{"compound": "magnesium oxide", "space_group": "Fm-3m", "system": "Bi replacing Mg (Bi(Mg))", "method": "DD-RSH-CAM", "nearest-neighbour Bi–O distance, charge state -2 [Å]": 2.19, "Bi off-site displacement, q = -2 [Å]": 0.55}
{"compound": "silver", "space_group": "Fm-3m", "system": "substitutional Hf (Hf(Ag))", "method": "RPBE on r²SCAN geometries", "remark": "not checked against measurements", "heat of solution of Hf from bulk hafnium [eV]": 0.60}
{"compound": "amorphous In-Ga oxide (In:Ga = 1:1)", "system": "O atom (bonded to 2 In and 1 Ga; to 2 In and 2 Ga without the defect; 2.66 Å from the defect) at an O vacancy (charge +2; the missing O was bonded to 2 In and 2 Ga; nearest metals Ga at 2.0 Å, Ga at 2.1 Å, In at 2.4 Å, In at 2.5 Å and Ga at 3.2 Å)", "method": "LAK on r²SCAN geometries", "remark": "such values missed their lab check; a learned potential made the glass", "nuclear quadrupole coupling constant C_Q of ¹⁷O [MHz]": 5.13}
{"compound": "In-Ga-Zn oxide (amorphous, 10:1:1 metal atomic ratio)", "system": "In atom (bonded to 6 O; 2.40 Å from the defect) at interstitial H (charge -1; as a hydroxyl; nearest metals In at 2.4 Å, In at 2.7 Å, In at 2.8 Å, Ga at 2.9 Å and In at 3.4 Å)", "method": "LAK on r²SCAN geometries", "remark": "such values missed their lab check, which had only other elements; a learned potential made the glass; the structure isn't a minimum in HSE06; it may ionize in a larger cell; metals trap two of the electrons, and in HSE06 such forms are almost never as stable as charge +1; includes a lasting rearrangement of the glass", "quadrupole coupling constant C_Q of ¹¹⁵In [MHz]": 164}
{"compound": "a free-standing (100) film of 6 cation layers cut from polar orthorhombic (Pca21) ZrO2", "system": "polar axis c, 1×2 cell, bare, doped with 2 Sc for Zr and 1 O vacancy per 51 Å² cell, dopants in the second cation layer", "method": "PBEsol on r²SCAN+rVV10 geometries", "remark": "not checked against measurements; includes a move of the O vacancy to the surface", "solution energy of Sc taking up bixbyite Sc2O3 and giving off monoclinic ZrO2 [eV per Sc]": 0.311, "vacuum-level step change ΔΔE_vac (doped minus undoped, dopant side minus opposite side) [eV]": 0.07}
{"compound": "boron phosphide(100) surface", "space_group": "F-43m", "system": "18.1 Å slab, cut between atomic planes 1.13 Å apart, with P outermost on one side and B on the other, reconstructed in a cell of 3.21 × 6.41 Å, on the side cut with B outermost, for the outermost B atom", "method": "r2SCAN meta-GGA", "remark": "may depend on the slab's thickness", "Bader charge [e]": 0.65, "nearest-neighbor B-B distance [Å]": 1.648}
{"compound": "4H-silicon carbide", "system": "Ga-vacancy pair (Ga(Si)–v(C)), in its lowest form at each charge", "method": "HSE06 hybrid DFT", "remark": "not checked against measurements", "(0/−) level relative to the valence band maximum [eV]": 2.50, "linear pressure coefficient of ε(0/-1) − E_VBM [meV/GPa]": -3, "pressure coefficient of the (0/-1) transition level relative to the conduction band, as depth below the CBM [meV/GPa]": 5}
{"compound": "hydroxylated α-Al2O3(0001), with 15.3 bridging OH per nm²", "system": "reaction O-H* + Ti(C5Me5)(OMe)3 → O-Ti(C5Me5)(OMe)2* + MeOH (first ligand exchange), 1.37 nm² cell", "method": "HSE06-D3(BJ)//r²SCAN+rVV10", "remark": "other bonds change too", "calculated gap between the highest occupied and lowest unoccupied levels of the reacted thin slab (surface states included, any gaseous product removed) [eV]": 4.28, "highest occupied level of the slab relative to the vacuum level after the reaction and removal of any gaseous product [eV]": -5.38, "lowest unoccupied eigenvalue of the final-state slab (E_vac = 0, any gas-phase product removed) [eV]": -1.10}
{"compound": "third transition state in the aqueous cleavage of the Si-O bond of SiF3-OSi(OH)3 (a cluster model of SiO2) by acetic acid", "system": "3 further explicit waters, etchant at 1 mol/L, associative path; at this point: Si-O breaks and H transfer", "method": "B3LYP-D4/C-PCM", "Si–O distance to the leaving group [Å]": 2.996, "imaginary frequency (absolute value) [1/cm]": 55}
{"compound": "zinc-blende InP", "space_group": "F-43m", "system": "N on P's site next to a vacancy of P, charge +1, C1 symmetry", "method": "r2SCAN meta-GGA", "remark": "the structure may be metastable in r2SCAN", "length of the shortest N–In bond at the defect center in a supercell of 64 lattice sites with single-k-point sampling [Å]": 2.163, "net spin magnetic moment [μ_B]": 0}
{"compound": "monoclinic hafnium oxide", "space_group": "P21/c", "system": "Sc-vacancy pair (Sc(Hf)–v(O)), on the O site with 3 Hf neighbours at a mean 2.08 Å, net spin 1 μB at charge +2 and 0 μB at charge +1", "method": "HISS", "remark": "the host also self-traps holes; from an extrapolated curve; such barriers missed their lab check, and real ones can be far lower", "classical barrier to hole trapping by the defect in charge state +1, from configuration-coordinate curves [eV]": 0.09, "activation barrier for capture of a hole at charge +1, Marcus model [eV]": 0.10}
{"compound": "gaseous HfF(NMe2)", "system": "name: (dimethylamido)fluorohafnium", "method": "G0W0@ωB97X-D3(BJ)//ωB97X-D3(BJ)", "remark": "not checked against measurements", "electron binding energy of occupied level 13, numbered downward from the highest with degenerate levels taken together [eV]": 27.8, "electron binding energy of occupied level 14, numbered downward from the highest with degenerate levels taken together [eV]": 34.7}
{"compound": "interstitial C beneath the Si-terminated C49-TiSi2(021) surface", "system": "axes a < c < b, 1.2 C atoms/nm², most stable site up to 2.37 Å deep", "method": "BEEF-vdW on rescaled rev-vdW-DF2 geometries", "remark": "the same calculation in rev-vdW-DF2 missed its lab check on pure metals; the real surface would probably be partly covered by its own adatoms", "E_abs(C) relative to gas-phase CH4 minus 2 H2 (negative = energetically favorable) [eV]": 2.33, "energy difference ΔE with respect to C at the surface adsorption site [eV]": 0.96}
{"compound": "solid Gd(C9H19N2)(C5Me5)2 (C9H19N2 has SMILES CCC(=NC(C)C)[N-]C(C)C)", "system": "molecular crystal, space group P21/c, 4 formula units per primitive cell, hypothetical packing copied from the Y analogue", "method": "rev-vdW-DF2", "dens. [g/cm^3]": 1.394, "unit-cell length along the unique axis [Å]": 25.902}
{"compound": "fluorite calcium fluoride", "system": "missing Ca atom (v(Ca)), net spin 1 μB at charge +1 and 0 μB at charge 0", "method": "r2SCAN meta-GGA", "remark": "a lower electronic state was found; from an extrapolated curve; such values missed their lab check", "ΔE_rel at q = +1, initial geometry q = 0 [eV]": 1.34}
{"compound": "zinc blende gallium arsenide", "system": "Si-vacancy pair (Si(As)–v(Ga)), in its lowest form at each charge", "method": "r2SCAN meta-GGA", "remark": "the pair may not be bound", "(2−/3−) level relative to the valence band maximum [eV]": 0.90, "linear pressure coefficient of ε(-2/-3) − E_VBM [meV/GPa]": 10, "pressure coefficient of the (-2/-3) transition level relative to the conduction band, as depth below the CBM [meV/GPa]": 101}
{"compound": "2H-WSe2:Tc (P63/mmc, [Tc] = 6.7×10²⁰ cm⁻³, 4.17% of W sites)", "system": "bulk layered crystal, periodic array of neutral dopants, at the undoped r2SCAN+rVV10 lattice, site symmetry mm2, no spin-orbit coupling", "method": "TASK on r²SCAN+rVV10 geometries", "remark": "not checked against measurements; another form is close in energy, and other methods may prefer it", "calculated mean energy of the majority-spin Tc d level in the gap relative to the VBM [eV]": 0.83, "calculated low-energy edge of the majority-spin technetium d level in the forbidden gap, referenced to the valence band top [eV]": 0.67, "calculated top of the majority-spin Tc d impurity band in the band gap, measured from the valence band maximum [eV]": 0.90, "electron filling of the spin-majority Tc d-derived gap level [%]": 100, "PDOS weight on Tc of the majority-spin Tc-d in-gap state [%]": 32}
{"compound": "monoclinic zirconia", "system": "F-F pair (F(O)–F(i)), charge +1, spin 1/2, on the O site with 3 Zr at a mean 2.09 Å, about C1 symmetry, nucleus: O with 1 F at 2.09 Å and 3 Zr at 2.16 to 2.29 Å, with the most spin", "method": "HSE06 hybrid DFT", "p-projected spin magnetization within the atom's PAW sphere [electrons]": 0.656}
{"compound": "polar orthorhombic (Pca21) ZrO2 with Nd on 6.25% of the cation sites and compensating vacancies on 1.56% of the O sites", "system": "(111) film at 0% biaxial strain, one quasi-random Zr30Nd2O63 cell, uniform polarization reversal with the polar and spacer layers swapping roles", "method": "DFT (PBEsol)", "remark": "the same calculation in r2SCAN+rVV10 missed its lab check; real films switch at far lower fields", "forward intrinsic coercive field (maximum-slope estimate from the switching path) [MV/cm]": 7.7, "Ec,int from the path's maximum slope, backward direction [MV/cm]": 3.4}
{"compound": "free-standing (101) slab of nonpolar orthorhombic (Pbcn) Hf0.5Zr0.5O2 with 8 cation layers", "system": "indexed on a 4.9 × 5.7 × 5.2 Å cell, Hf and Zr in alternate planes, with 2 H2O taken up on each face per 41 Å² cell", "method": "one-shot HSE06 on r²SCAN+rVV10 orbitals and geometries", "remark": "the same calculation in r2SCAN+rVV10 missed its lab check; it may have no barrier to the lower form; only metastable", "surface energy γ (mean of both faces, relative to the crystal and free H2O at 0 K) [J m-2]": 0.31}
{"compound": "AlEt3 adsorbed on GaN(0001), with OH on three in four of the top Ga atoms and H2O on the rest", "system": "coverage 0.95 per nm², reacted: split into AlC4H11O (with OH from the surface, on O) and C2H5 (on Ga), 1 Al-C bond opened", "method": "HSE06-D3//r²SCAN+rVV10", "remark": "not checked against measurements; the slab has an unscreened polarization field; counts from the monomer, though the vapour can be largely dimers; the surface is metastable, as it has a lower form; other products may be lower", "energy change on reactive adsorption of the gas-phase molecule (negative if exothermic) [eV]": -1.94}
{"compound": "h-boron nitride", "system": "N-vacancy pair (N(B)–v(B)), at the measured lattice, charge -2, spin 1/2, about C1 symmetry, nucleus: N with 1 N at 1.29 Å and 1 B at 1.43 Å, 1.29 Å from the atom with the most spin", "method": "PBEsol on HSE06 geometries", "isotropic hyperfine parameter A_iso of ¹⁴N [MHz]": 1.42, "axial part b of the ¹⁴N hyperfine interaction (A∥ = a_iso + 2b) [MHz]": 12.4, "e²Qq/h (¹⁴N) [MHz]": -5.20, "Voronoi spin population of the atom [electrons]": 0.242}
{"compound": "defect complex of N_O and H near the interface of amorphous SiO2 on amorphous InGaZnO4", "system": "6.5 Å into the amorphous InGaZnO4 from interface 1", "method": "r2SCAN meta-GGA", "remark": "one site in one model; includes a wider rearrangement of the stack; an unsure charge correction; the passivant doesn't stay bonded at the defect; not checked against measurements", "Eb(H) at constant q = +5 (vs. free H atom, Eb > 0 means bound) [eV]": 3.92, "Eb(H) at constant q = +4 (vs. free H atom, Eb > 0 means bound) [eV]": 2.67, "Eb(H) at constant q = +3 (vs. free H atom, Eb > 0 means bound) [eV]": 3.57, "energy required to remove the H atom to a free atom, with the Fermi level at the VBM of amorphous InGaZnO4 [eV]": 4.96, "energy gain on capture of a free H atom (positive if bound), Fermi level at the centre of the a-InGaZnO4 gap [eV]": 4.20}
{"compound": "cubic Y2O3", "space_group": "Ia-3", "system": "Ga migration by the interstitial mechanism, path: the lowest for long-range travel, charge +3", "method": "r2SCAN meta-GGA", "remark": "not checked against measurements", "migration energy ΔEm [eV]": 1.39, "volume of migration, defined as +∂Em/∂p [Å3]": -3.6, "dE_m/dε for in-plane biaxial strain, (001) plane (ε > 0 in tension, min. over orientations) [meV/%]": -17, "dE_m/dε for in-plane biaxial strain, (001) plane (ε > 0 in tension, max. over orientations) [meV/%]": 70, "smallest signed change in migration barrier per unit tensile strain over all orientations, uniaxial stress along [110] [meV/%]": -51, "max. dE_m/dε over orientations (uniaxial stress ∥ [110], tensile ε > 0) [meV/%]": 86}